According to r²SCAN+rVV10, Cl substituting for Se (site 1 of 2) in Pb7S2Se3Te2 (P-1) (1 in 6) has a computed max. energy gap near E_F of 0.562 eV and a computed HOMO-LUMO gap of 0.000 eV.
According to SCAN+rVV10, the (0001) surface plane of trigonal Pt₇Ag₂ (P3̄1m) (20.7-Å-thick slab) (remark: doubtful: it includes the strain energy of another functional's geometry) has a surface formation energy of 1.70 J/m^2.
At the GGA-PBEsol level, Rh substituting for Co in MgIrCoAl (F-43m) (1 in 8) shows a density of states N(E) averaged over approximately E_F ± 0.4 eV of 0.750 states/eV per atom.
At the GGA-PBEsol level, a neutral Ga vacancy (site 5 of 5) in InGa5PSb5 (P3m1) (36-atom cell, from the pure elements) shows a formation enthalpy of 1.70 eV.
At the DFT-LDA level, B substituting for C (site 1 of 3) in Zr6C5 (C2/m) (1 in 15) shows a density of states N(E) averaged over approximately E_F ± 0.4 eV of 0.311 states/eV per atom.
At the HLE16 level, a sheet of monoclinic Ga₆Te₃SeS₂ (Cm) (2-layer) (remark: doubtful) shows an ionization potential of 6.41 eV.
At the HSE06 hybrid DFT level, a neutral calcium-site vacancy (V_Ca) (site 2 of 2) in tetragonal Ca₃Pt₄Ga₄ (I4̄2m) (calculated in a cell of 33 atoms) shows a density of states N(E) averaged over approximately E_F ± 0.4 eV of 0.326 states/eV per atom.
At the r²SCAN+D3(BJ)-ATM level, germanium replacing oxygen (Ge_O) (site 3 of 5) in monoclinic yttrium oxide (C2/m) (1/27 substitution) shows an energy of substitution of 10.17 eV.
At the GGA-PBEsol level, Se substituting for O (next to 1 Ag and 3 Ga) in Ag2InGaO4 (P-3m1) (1 in 16) shows a computed max. energy gap near E_F of 0.379 eV and a computed HOMO-LUMO gap of 0.379 eV.
At the HSE06 hybrid DFT level, a (010) film of FrNa₂Bi (slab thickness of about 8 Å, surface indexed in the ordered cell) shows a computed direct gap E_g,dir of 0.586 eV.
According to SOGGA, orthorhombic Nb₅Si₂P (Fmmm) has a density of states N(E) averaged over approximately E_F ± 0.4 eV of 0.523 states/eV per atom.
According to r2SCAN meta-GGA, the (1 1 0) surface plane of cubic TiTaFeCo (F4̄3m) (8.4-Å-thick slab) (remark: doubtful) has a net spin moment of 0.27 μB per atom.
According to r²SCAN+rVV10, the (1 0 0) surface plane of tetragonal Ti₂Co₂Cu (P4/mbm) (13.3-Å-thick slab) has a surface formation energy of 2.63 J/m^2.
At the rVV10 level, a sheet of orthorhombic InSbTe₃ (Pnma) (layer count 1) shows a m_h* (harmonic average over directions) of 0.334 m_e.
According to GGA-PBEsol, the (100) surface of LaFeSi3 (I4mm) (4.1 Å film) has a WF of 3.98 eV.
At the rev-vdW-DF2 level, monoclinic In₇GaS₈ (Cm) shows a m_h* (harmonic average over directions) of 0.219 m_e and a mixing energy relative to GaS and InS in the P63/mmc structure of 9.693 meV atom⁻¹.